Simulation summary

At the r²SCAN level, Y2FeO4 in I4/mmm shows a density of states within about 0.2 eV of the Fermi energy of 0.240 states/eV per atom, a spin polarization P close to the Fermi level of -53.04 % and a maximum local spin moment of 3.087 Bohr magnetons.
At the r2SCAN-L level, CuAu2Sb in Pmmm (remark: doubtful) shows a density of states within about 0.2 eV of the Fermi energy of 0.383 states/eV per atom and a ⟨vF⟩ of 9.483 10⁵ m/s.
According to LDA, Hf2CoSi2 in C2/m (-1.5% biaxial strain in the (001) plane) has a density of states within about 0.2 eV of the Fermi energy of 0.625 states/eV per atom.
At the PBEsol level, TiAg3 in I4/mmm shows a density of states within about 0.2 eV of the Fermi energy of 0.793 states/eV per atom, a ⟨vF⟩ of 2.957 10⁵ m/s, a spin polarization P close to the Fermi level of 14.48 %, a shear modulus (VRH average) of 41.47 GPa, a Young's modulus (Voigt–Reuss–Hill average) of 112.4 GPa and a C11 of 165.2 GPa.
At the PBEsol level, Sc6Te2S in C2/m shows a density of states within about 0.2 eV of the Fermi energy of 0.796 states/eV per atom.
According to PBEsol, ZrAu7 in Fm-3m has a density of states within about 0.2 eV of the Fermi energy of 0.771 states/eV per atom, a shear modulus (VRH average) of 28.13 GPa, a Young's modulus (Voigt–Reuss–Hill average) of 79.87 GPa, a C11 of 190.6 GPa, a C12 of 152.8 GPa and a C44 of 36.74 GPa.
According to PBEsol, Ba2IrScO6 in Fm-3m has a density of states within about 0.2 eV of the Fermi energy of 0.475 states/eV per atom, a spin polarization P close to the Fermi level of -19.27 %, a shear modulus (VRH average) of 92.78 GPa, a Young's modulus (Voigt–Reuss–Hill average) of 233.8 GPa, a C11 of 299.9 GPa and a C12 of 93.77 GPa.
At the vdW-DF3-opt2 level, BaNiPb2 in Cmcm shows a density of states within about 0.2 eV of the Fermi energy of 0.683 states/eV per atom.